Computed values

PET-MAD-S 1.6 (machine-learned potential) run on YIn4N5 (space group I4/m), -1.5% equibiaxial strain in (001) finished: energy relative to the unstrained structure = 5.907 meV per atom, mean in-plane stress (negative in compression) = -5.006 GPa
PET-OMat-S (machine-learned potential) run on chalcopyrite silver indium disulfide (space group I-42d), +1% equibiaxial strain in (110) finished: energy relative to the unstrained structure = 1.287 meV per atom, mean in-plane stress (negative in compression) = 0.802 GPa